## hexagonal GeO$_{2}$, F–Y defect pair (F$_{\mathrm{O}}$–Y$_{\mathrm{Ge}}$), charge -2, atom: O with 1 Ge at 1.70 Å and 1 Y at 2.12 Å, 2.1 Å from the defect
PBEsol ΔSCF on r2SCAN geometries results
remark: such values missed their lab check
core-level O 1s binding-energy shift (relative to the perfect crystal): -2.66 eV

## ZrO2/SiO2 on Si(001), O atom (bonded to 2 Si at 1.65 to 1.66 Å with an angle of 140°; 2.6 Å from the defect's centre; 2.9 Å into the amorphous SiO2 from the Si/SiO2 interface at the channel's upper face) at an O vacancy (charge 0; 2.2 Å into the amorphous SiO2 from the Si/SiO2 interface at the channel's upper face) in a stack
r2SCAN ΔSCF on HSE06 geometries results
remark: atoms' shifts narrowly missed their lab check; one small model of the interface
core-level O 1s binding-energy shift (relative to the mean line inside the amorphous SiO2 on the channel's upper face without the defect): -0.37 eV

## bilayer of a-HfO$_{2}$ on top of a-InGaZn$_{4}$O$_{7}$, O atom (bonded to 1 Ga at 1.85 Å, 2 Zn at 1.91 to 2.08 Å and 1 In at 2.40 Å; 2.4 Å from the defect's centre; 3.5 Å into the amorphous InGaZn4O7 from the interface) at an O vacancy (charge +2; 2.7 Å into the amorphous InGaZn4O7 from the interface) in a stack
r2SCAN ΔSCF on HSE06 geometries results
remark: atoms' shifts narrowly missed their lab check; one small model of the interface; includes a wider rearrangement of the stack
core-level O 1s binding-energy shift (relative to the mean line inside the amorphous InGaZn4O7 without the defect): 0.71 eV

## a-InGaZnO (In:Ga:Zn = 2:1:2), O atom (of a hydroxyl; neighbours Ga at 1.96 Å (which has 5 O), In at 2.26 Å (6 O), In at 2.26 Å (6 O); H at 1.004 Å; 1.0 Å from the defect) at interstitial H (charge +1; as a hydroxyl; nearest metals Ga at 2.5 Å, Ga at 2.5 Å, Zn at 2.6 Å, In at 2.7 Å and In at 2.7 Å)
r2SCAN ΔSCF results
remark: a learned potential made the glass; includes a lasting rearrangement of the glass; without the cell's charged background, about 0.2 eV higher per unit of positive charge
core-level O 1s binding-energy shift (relative to its element's mean in the defect-free film): 1.67 eV

## HfZrO$_{4}$ (space group Pc, #7), Sc–H defect pair (Sc$_{\mathrm{Hf}}$–H$_{\mathrm{i}}$), polar orthorhombic phase, Hf and Zr in alternate (001) planes, charge 0, atom: O with 1 H at 0.97 Å, 1 Sc at 2.17 Å, 1 Hf at 2.24 Å and 1 Zr at 2.31 Å, 1.0 Å from the defect
PBEsol ΔSCF on r2SCAN geometries results
remark: such values missed their lab check
core-level O 1s binding-energy shift (relative to the same site in the perfect crystal): 1.93 eV
core-level O 1s binding-energy shift (relative to the mean over O's sites in the perfect crystal): 1.70 eV

## a-InGaZnO (In:Ga:Zn = 10:1:1), O atom (neighbours Ga at 1.88 Å (which has 4 O), In at 2.10 Å (6 O), In at 2.25 Å (5 O), Zn at 2.44 Å (5 O); 3.33 Å from the defect) at an O vacancy (charge +2; the missing O was bonded to 3 In and 1 Ga; nearest metals Ga at 2.0 Å, In at 2.3 Å, In at 2.4 Å, In at 2.9 Å and In at 3.5 Å)
LAK ΔSCF on r2SCAN geometries results
remark: not checked against measurements; a learned potential made the glass; includes a lasting rearrangement of the glass; without the cell's charged background, about 0.2 eV higher per unit of positive charge
core-level O 1s binding-energy shift (relative to its element's mean in the defect-free film): 0.30 eV

## bilayer of a-HfO$_{2}$ on top of a-SiO$_{2}$, O atom (bonded to 2 Si at 1.67 to 1.71 Å and 1 Hf at 2.44 Å; 3.2 Å from the defect's centre; 1.5 Å into the amorphous SiO2 from the interface) at interstitial H (charge +1; 0.1 Å into the amorphous SiO2 from the interface) in a stack
r2SCAN ΔSCF on HSE06 geometries results
remark: atoms' shifts narrowly missed their lab check; one small model of the interface; includes this model's interface dipole
core-level O 1s binding-energy shift (relative to the mean line inside the amorphous HfO2 without the defect): 2.67 eV

## amorphous form of Ga$_{2}$O$_{3}$, O atom (neighbours Ga at 1.85 Å (which has 5 O), Ga at 1.92 Å (4 O), Ga at 1.96 Å (4 O); 2.35 Å from the defect) at an O vacancy holding one H (charge -1; as H on metal; the missing O was bonded to 3 Ga; nearest metals Ga at 1.5 Å, Ga at 1.7 Å, Ga at 2.0 Å, Ga at 3.1 Å and Ga at 3.3 Å)
LAK ΔSCF on r2SCAN geometries results
remark: not checked against measurements; a learned potential made the glass; metals trap two of the electrons; without the cell's charged background, about 0.2 eV higher per unit of positive charge
core-level O 1s binding-energy shift (relative to its element's mean in the defect-free film): -0.50 eV

## amorphous gallium-zinc oxide (1:5 Ga:Zn), O atom (of a hydroxyl; neighbours Zn at 1.99 Å (which has 4 O), Zn at 2.03 Å (4 O), Zn at 2.31 Å (5 O); H at 0.966 Å; 0.97 Å from the defect) at an O vacancy holding two H (charge +2; as one H on metal and a hydroxyl; the missing O was bonded to 4 Zn; nearest metals Zn at 1.9 Å, Zn at 1.9 Å, Zn at 2.3 Å, Zn at 2.9 Å and Zn at 3.1 Å)
HSE06 ΔSCF on r2SCAN geometries results
remark: a learned potential made the glass; without the cell's charged background, about 0.2 eV higher per unit of positive charge
core-level O 1s binding-energy shift (relative to its element's mean in the defect-free film): 1.40 eV

## amorphous InGaZnO$_{4}$ with a surface OH density of 6.9 nm⁻², O atom (in Cl2HOSi; bonded to H and Si; donating an H bond to O) of the adsorbed product of the step O-SiCl3* + H2O → O-SiCl2(OH)* + HCl (earlier: SiCl4 binds at O-H and loses Cl as HCl), coverage 0.86 per nm²
r2SCAN ΔSCF on r2SCAN+rVV10 geometries results
remark: not checked against measurements; one small patch, and a learned potential made the glass; the surface is metastable, as it has a lower form; the product may have lower forms
core-level O 1s binding-energy shift (relative to O bonded to 2 H in gaseous H2O): -3.05 eV
initial-state part of the O 1s shift (relative to O bonded to 2 H in gaseous H2O): -0.49 eV
final-state (screening) part of the O 1s shift (relative to O bonded to 2 H in gaseous H2O): -2.56 eV

## amorphous indium-zinc oxide (1:5 In:Zn), O atom (neighbours Zn at 1.91 Å (which has 4 O), Zn at 1.93 Å (4 O), In at 2.02 Å (5 O)), defect-free, quenched sample 6
r2SCAN ΔSCF results
remark: not checked against measurements; a learned potential made the glass
core-level O 1s binding-energy shift (relative to its element's mean in the defect-free film): -0.57 eV

## monoclinic HfO$_{2}$ (space group P2$_{1}$/c, #14), Si–Sr defect pair (Si$_{\mathrm{Hf}}$–Sr$_{\mathrm{Hf}}$), charge -2, atom: O with 1 Si at 1.66 Å, 1 Hf at 2.08 Å and 1 Sr at 2.41 Å, 1.7 Å from the defect
HSE06 ΔSCF on r2SCAN geometries results
remark: such values missed their lab check
core-level O 1s binding-energy shift (relative to the same site in the perfect crystal): 0.10 eV
core-level O 1s binding-energy shift (relative to the mean over O's sites in the perfect crystal): -0.15 eV